According to GGA-PBEsol, Na2LiBi3S6 [P2/m] (remark: doubtful: it includes the strain energy of another functional's geometry) has a formation energy from the elements of -0.7 eV/atom. According to GGA-PBEsol, ScGaO3 [No. 156] has a formation energy from the elements of -2.6 eV/atom. At the PET-OMat-S (machine-learned potential) level, Heusler TiCo2Mn [Fm-3m] shows a formation energy from the elements of -0.3 eV/atom. According to MACE-MPA-0 (machine-learned potential), TaAlLuKO6 [No. 99] has a formation energy from the elements of -3.0 eV/atom.